First-principles data

r2SCAN-L gives Ni-site Pt (next to 4 Cu and 8 Ni) in Co₃Ni₄Cu (P4mm) (25% Pt-doped) a density of electronic states g(E) within roughly 0.4 eV on either side of the Fermi level of 1.107 states/eV per atom, a degree of spin polarisation around EF of -64.84 %, a total spin magnetic moment of the cell of 7.42 μB and a highest spin moment of any atom of 1.810 μB. DFT (PBEsol) predicts that Y₅Sc₃P₈ (R3̄m) has a B0 of 96 GPa. HSEsol gives the (10-11) surface of Na2ThP2 (P-3m1) (10.1 Å film) a calculated smallest valence-to-conduction band gap at the same k-point of 1.816 eV. rVV10 predicts that Mo-site Ta in ZnTeMoO₆ (P2₁2₁2) (sublattice concentration 1/4) has a total spin magnetic moment of the cell of 0.941 μB and a highest spin moment of any atom of 0.192 μB. r2SCAN meta-GGA predicts that Ti-site Na in C15 TiCr₂ (sublattice concentration 1/8) has a ΔE_sub of 5.08 eV. r2SCAN meta-GGA predicts that Ca-site Hf (3-fold site) in Ca₅Au₂ (P1̄) (sublattice concentration 1/20) has a density of electronic states g(E) within roughly 0.4 eV on either side of the Fermi level of 0.823 states/eV per atom. HSE06 hybrid DFT predicts that a neutral N vacancy in Zr₂ZnN (P6₃/mmc) (32 atoms per supercell, pure elements as reference) (remark: doubtful: it includes the strain energy of another functional's geometry) has a formation energy of 4.50 eV. HSE06 hybrid DFT gives C-site B in Ti₂RhC (R3̄m) (sublattice concentration 1/7) a ΔE_sub of 1.41 eV. r2SCAN meta-GGA gives BaAg6P2 (P4/mmm) a cell length a of 4.306 Å and a lattice constant c of 9.823 Å. DFT (PBEsol) predicts that the FeNiB₂ (010) surface (P2₁/m) (thickness t = 4.5 Å) has a magnetic moment of 0.18 μB/atom. DFT (PBEsol) gives a (112̄0)-oriented film of YPd₂Sb (≈11-Å-thick layer with the outermost Pd substituted by Ni, indices in the ordered crystal's lattice basis) a work function φ of 3.94 eV. DFT (PBEsol) predicts that the Ba₂SrIn (100) surface (I4̄) (thickness t = 14.1 Å) has a density of electronic states g(E) within roughly 0.2 eV on either side of the Fermi level of 1.428 states/eV per atom.